Computed values

## Ba12PtAu6 (R-3)
r²SCAN results
ω<sub>p</sub>: 1.54 eV
square root of the mean-square Fermi velocity: 2.29 ×10⁵ m/s
electrical resistivity times electron MFP: 50.8 ×10⁻¹⁶ Ω m²
smallest principal plasma frequency: 1.42 eV
Drude plasma energy (maximum over directions): 1.75 eV
ρλ along the most favorable axis: 42.1 ×10⁻¹⁶ Ω m²